DFT results

## Pd5Ag2Bi2 (space group C2/m)
r2SCAN results
interband ε2 (0.5 eV): 71
interband ε2 (0.75 eV): 52
interband ε2 (1 eV): 41
interband ε2 (1.25 eV): 30
interband ε2 (1.5 eV): 25
interband ε2 (2 eV): 19